| formula | theory | remark | κ_AF at 100 K [W m-1 K-1] | κ_AF at 150 K [W m-1 K-1] | κ_AF at 200 K [W m-1 K-1] | κ_AF at 250 K [W m-1 K-1] | κ_AF at 400 K [W m-1 K-1] | κ_AF at 500 K [W m-1 K-1] |
|---|---|---|---|---|---|---|---|---|
| non-crystalline Al0.56Hf0.44O1.72 | r2SCAN+rVV10 | a learned potential made the glass; this method failed its lab check; its conductivities tend to be low | 0.385 | 0.582 | 0.740 | 0.860 | 1.06 | 1.13 |